Computed values

Calculations on the reaction F* + Hf(NEtMe)4 → NEtMe* + HfF(NEtMe)3 (Hf(NEtMe)4 = tetrakis(ethylmethylamido)hafnium) on a-HfO2 with 6.7 F/nm² (1.19 nm² periodic slab, gas held at 10 Pa) with transition-state theory on HSE06-D3(BJ)//r2SCAN+rVV10 (remark: r2SCAN+rVV10 missed its lab check on sticking probabilities; a higher saddle may lie on the way; crowded by its periodic images; one patch of a glass that a learned potential made; the product can fall back, so it assumes a further step that takes 1 s; the slab has a lower form) yield a log10 of the net turnover frequency in s⁻¹ at 150 °C, neglecting competing reactions of -5.0, a log10 of the net turnover frequency in s⁻¹ at 250 °C, neglecting competing reactions of -1.1, a log10 of the net turnover frequency in s⁻¹ at 350 °C, neglecting competing reactions of 2.6 and a log10 of the net turnover frequency in s⁻¹ at 450 °C, neglecting competing reactions of 3.9.
With transition-state theory on r2SCAN+rVV10, we obtain for Mo(CO)6 adsorbed on a full inhibitor layer of benzaldehyde (bound by benzaldehyde → benzaldehyde*; 2.2 per nm²), less one molecule per cell, on bare TiN(100) surface (1.78 nm² periodic slab, gas held at 10 Pa) (remark: not checked against measurements; its electronic state is in doubt; with estimated vibrations) a log10(θ) at adsorption-desorption equilibrium for the intact molecule, 250 °C, reactions ignored of -2.6.
With transition-state theory on ωB97M-V//r2SCAN+rVV10, we obtain for bis(hexafluoroacetylacetonato)copper adsorbed on methylated amorphous SiO2 (a model of SiOCH), with 2.8 Si-CH3 and 1.4 OH per nm² (2.90 nm² cell, gas at 10 Pa) (remark: not checked against measurements; one patch of a glass that a learned potential made; the slab may have a lower form) a log10(θ) at adsorption-desorption equilibrium for the intact molecule, 250 °C, reactions ignored of -3.0.